- SnSi3 (P-4m2), neutral Sn interstitial, 32-atom cell: r²SCAN greatest distance moved by any host atom 2.473 Å
- Ba1 Cu3 S3 (Pm-3n), S_i⁰, 28-atom cell: r²SCAN greatest distance moved by any host atom 0.997 Å
- RhCu7 (Fm-3m), neutral H interstitial, 32-atom cell: r²SCAN greatest distance moved by any host atom 0.053 Å
- BaIrPdIn2 (P4/nmm), neutral Ir interstitial, 30-atom cell: r²SCAN greatest distance moved by any host atom 0.443 Å